Computed values

Formula & Space group & System & Method & Remark & Result \\
\hline
ordered SrMgSi0.5Ge0.5 & Pmc2_1 & - & PBEsol & - & volume 24.9 Å³ per atom \\
ordered Cd0.6Hg0.4S0.8Te0.2 & R3m & - & Stillinger-Weber (force field) & without LO-TO splitting & highest zone-center phonon frequency 372 cm⁻¹ \\
Ir5 Ni1 & P4/mmm & +2% (110) biaxial strain & BEEF-vdW & - & density of states within about 0.2 eV of the Fermi level 1.224 states/eV per atom; energy relative to the unstrained cell 16.82 meV/atom; mean in-plane stress, positive in tension 9.271 GPa \\
ordered W0.75Mo0.25S1.25Se0.75 & P3m1 & -0.8% uniaxial strain parallel to [11-20] & B3LYP & - & theoretical smallest direct gap 1.944 eV \\
LuIrF6 & R-3 & - & PBEsol & - & bulk modulus 10 GPa \\
As1 Pd2 Si1 Sr1 & I4mm & same cell size and shape as SrPd2SiP & r2SCAN & - & mean distance to the nearest neighbour 2.557 Å; mean distance from the As site to its 5 nearest neighbours 2.529 Å \\
Br1 Cl1 H2 O2 Pb1 Sr1 & Cm & +3% uniaxial strain parallel to [100] & r2SCAN & - & theoretical band gap 3.72 eV \\
Cl8 In1 K2 Tl1 & I-4 & pressure: 3 GPa & r2SCAN & - & static dielectric constant 8.6 \\
Al1 In1 N3 Sc1 & P3m1 & - & r²SCAN+rVV10 & - & formation energy -1.18 eV per atom \\
B3 P1 Sb2 & P3m1 & - & r2SCAN & - & volume 15.9 Å³ per atom \\
EuZn3In & I4mm & - & r2SCAN & - & formation energy -0.32 eV per atom \\
ordered In0.75Al0.25As0.75Sb0.25 & R3m & - & MACE-MPA-0 (machine-learned potential) & - & formation energy -0.21 eV per atom \\
Ag1 Al4 Ir2 Ni1 & Cmmm & - & HSE06 & - & bulk modulus 181 GPa \\
Zn2InHgAl2 & P4mm & - & r2SCAN & - & density 7.353 g/cm³; mean distance to the nearest neighbour 2.667 Å; mean distance from In to its 13 nearest neighbours 3.163 Å; mean distance from Hg to its 13 nearest neighbours 3.171 Å \\
Au3 Si1 & Pmmm & - & MACE-MPA-0 (machine-learned potential) & - & formation energy 0.13 eV per atom \\
Ga1 In2 Ir2 Pd1 & I4mm & - & r2SCAN & - & volume 16.1 Å³ per atom \\
ordered In0.5Ga0.25Al0.25P & P3m1 & - & optB88-vdW & - & volume 23.8 Å³ per atom \\
Pd1 Sn3 Y2 & Cm & - & MACE-MPA-0 (machine-learned potential) & - & volume 24.6 Å³ per atom \\
Cl2 F1 Na1 & P4/mmm & - & PET-MAD-S 1.6+D3(BJ) (machine-learned potential) & doubtful: the cell is unstable against strain in DFT & elastic constant C11 68.52 GPa; elastic constant C12 3.93 GPa; elastic constant C13 4.32 GPa; elastic constant C33 115.6 GPa; elastic constant C44 -5.67 GPa \\
Ag1 Al1 Zn2 & Pmmn & - & r²SCAN+rVV10 & - & volume 15.2 Å³ per atom \\
As2 La2 O2 Pd1 Zn1 & P-4m2 & +1.6% uniaxial strain parallel to [100] & r2SCAN & - & lowest optical phonon at the zone centre (negative if imaginary) 47.20 cm⁻¹ \\
Al2 Mg1 Se4 & Fd-3m & - & LDA & - & volume 22.0 Å³ per atom \\
C2 Cr2 Nb1 & R-3m & +0.75% uniaxial strain parallel to [1-100] & PBEsol & - & lowest optical phonon at the zone centre (negative if imaginary) 146.6 cm⁻¹ \\
Sc4Se3STe2 & C2 & - & PBEsol & - & theoretical band gap 0.38 eV \\
F6 K2 Zr1 & P-31m & - & LDA & doubtful: it includes the strain energy of another functional's geometry & formation energy -3.59 eV per atom \\
ordered Hf0.2Zr0.8Se2 & P-3m1 & +3% uniaxial strain parallel to [11-20] & r²SCAN+rVV10 & - & mean transverse strain -0.609 % \\
RbKNaSb & P63mc & - & BLYP & - & formation energy -0.52 eV per atom \\
rhombohedral MoS2 & - & - & PBEsol+DMFT & - & largest lasting moment of a d shell in the paramagnet 0.028 μB; largest instantaneous moment of a d shell 1.724 μB \\
Al1 K1 S4 Zn2 & I-42m & - & PET-MAD-S 1.6 (machine-learned potential) & - & shear modulus (Hill average) 15.21 GPa; Young's modulus (Hill average) 41.33 GPa; highest zone-centre vibration of the computed cell 453.8 cm⁻¹; Poisson's ratio (Hill average) 0.359; longitudinal speed of sound in a polycrystal 4.766 km/s; transverse speed of sound in a polycrystal 2.235 km/s \\
Si6 Ti2 W1 & C222 & same cell size and shape as WMo2Si6 & r2SCAN & - & mean distance to the nearest neighbour 2.546 Å; mean distance from the Ti site to its 10 nearest neighbours 2.617 Å \\
ordered Mg0.2Zn0.8O & R3m & - & PBEsol & doubtful & static dielectric constant 9.3 \\
Au1 C4 Cs2 N4 Rb1 & Cc & - & HISS+SOC & - & volume 24.8 Å³ per atom \\